Cu2BiTe3 in Cc, No. 9 by r²SCAN+rVV10 => E_form -0.05 eV/atom
Zr3N4 in R-3m, No. 166 by r2SCAN => calculated E_g^dir 1.49 eV [experiment: Zr3N4 (cubic Th3P4 type, I-43d): band gap = 1.6 eV (direct; spectroscopy combined with theory, soft X-ray spectroscopy)]
ordered Mg0.5Hg0.5Se in P-4m2, No. 115 by HSE06 => calculated energy band gap 1.51 eV
C5H6AgClN2O4 in P-1 by r²SCAN+rVV10 => electron DOS effective mass 5.6 mₑ, CB effective density of states at 300 K 3.3e+20 cm^-3, splitting between the lowest and second-lowest conduction bands 0.17 eV, effective mass of holes 4.0 mₑ, valence-band density-of-states effective mass 7.1 mₑ, effective valence band density of states (300 K) 4.7e+20 cm^-3
TiLaCsS4 in P21/m, No. 11 by r²SCAN+rVV10 shifted to the HSE06 gap => n(589 nm, E ⊥ ab) 2.31, n_b(589 nm) 2.37, n_a(589 nm) 2.45
Ag2MgF4 in Cmmm by r²SCAN shifted to the HSE06 gap => direct optical absorption onset E_onset at 1 μm⁻¹ 4.23 eV, calculated absorption threshold measured from the band-gap energy 1.31 eV, direct optical absorption onset E_onset at 10 μm⁻¹ 5.43 eV, α_dir(589 nm) 0.00 per μm, theoretical maximum power conversion efficiency of a 0.5 μm thick solar cell from direct absorption 0.1 %
Ag4MgCa in P6/mmm, No. 191 by r2SCAN => average atomic basin volume of calcium from Bader analysis 14.9 Å³, average atomic basin volume of magnesium from Bader analysis 7.4 Å³, average atomic basin volume of silver from Bader analysis 26.2 Å³
MoNaCs2F6 in Fm-3m, No. 225 by r²SCAN+U => onset of opposite-spin states below the top of the valence band 3.00 eV, CBM offset between the two spin channels 0.00 eV